First-principles data

AM05 gives Pt<sub>3</sub>Ni (No. 123) a net magnetic moment μ of 0.4 Bohr magnetons per atom. r²SCAN+SOC predicts that L21 FeCo<sub>2</sub>In has a net magnetic moment μ of 1.4 Bohr magnetons per atom.